{"formula": "rhombohedral SiGe₅N₈", "sg": "R3̄m", "xc": "PET-OMAD-S (machine-learned potential)", "atomic volume [Å3/atom]": 9.6}
{"formula": "monoclinic WMo", "sg": "C2/m", "case": "vanadium dopant on a W site (next to 4 Mo and 4 W), 1 out of 12", "xc": "r²SCAN", "substitutional energy [eV]": -0.50}
{"formula": "rhombohedral WSn₃S₈", "sg": "R3̄m", "case": "neutral missing S atom (next to 3 Sn), 24 atoms/cell", "xc": "GGA-PBE", "average outward breathing displacement of the defect's nearest neighbours [Å]": 0.043, "largest displacement of a host atom [Å]": 0.166}
{"formula": "trigonal Al₅GaN₆", "sg": "P31m", "case": "neutral missing N atom (site 3 of 3), 36-atom supercell, elemental reference states", "xc": "GGA-PBEsol", "formation energy [eV]": 5.47}
{"formula": "orthorhombic Ga₂PAs(100)", "sg": "Pmn2₁", "case": "7.9 Å thick film", "measured": "bulk GaP0.5As0.5 (alloy, F-43m): band gap 2.05 eV", "xc": "MS2", "calculated bandgap energy [eV]": 1.80}
{"formula": "orthorhombic Al₃P₂As", "sg": "Pmn2₁", "xc": "GGA-PBE", "remark": "doubtful", "electron effective mass m* [m_e]": 0.33}
{"formula": "orthorhombic Mo₂SSe₃", "sg": "Pmn2₁", "case": "freestanding sheet, 1L", "xc": "PET-OMAD-S+D3(BJ) (machine-learned potential)", "E_form [eV/atom]": -0.64}
{"formula": "tetragonal In₃P₂As", "sg": "I4̄m2", "xc": "PET-OMat-S (machine-learned potential)", "E_form [eV/atom]": -0.23}
{"formula": "monoclinic AuSe(010)", "sg": "C2/m", "case": "7.5 Å thick film", "xc": "r²SCAN", "average DOS within approximately ±0.2 eV of the Fermi level [states/eV per atom]": 0.298}
{"formula": "CdTe", "case": "slab cut parallel to the (110) plane, with a thickness of about 14 Å", "xc": "MS2", "EA [eV]": 3.85}
{"formula": "GeSb₂Se₄", "case": "neutral missing Ge atom in a sheet, 28 atoms/cell", "xc": "LDA", "remark": "doubtful", "vacuum work function [eV]": 5.10}
{"formula": "PdTe", "case": "slab cut parallel to the (112̄0) plane, approx. thickness 10 Å, Ca instead of the outermost Pd", "xc": "GGA-PBEsol", "vacuum work function [eV]": 3.97}
{"formula": "tetragonal LiZnPS₄", "sg": "I4̄", "case": "Ge dopant on a P site, 1 out of 5", "xc": "GGA-PBEsol", "remark": "doubtful", "net magnetic moment of the simulation cell (spin only) [μB]": 0.319, "maximum local spin moment [μB]": 0.026}
{"formula": "ilmenite-type NaNbO3", "sg": "R-3", "measured": "NaNbO3 (Pbcm): formation enthalpy -1315.9 kJ/mol, or -2.7277 eV/atom (298 K)", "xc": "GGA-PBE", "E_form [eV/atom]": -2.52}
{"formula": "trigonal W₂Mo₂S₇Se", "sg": "P3m1", "xc": "rev-vdW-DF2", "E_form [eV/atom]": -0.95}
{"formula": "cubic TiAg₃(111)", "sg": "Pm3̄m", "case": "7.1 Å thick film", "xc": "GGA-PBEsol", "magnetic moment per atom [μ_B/atom]": 0.47}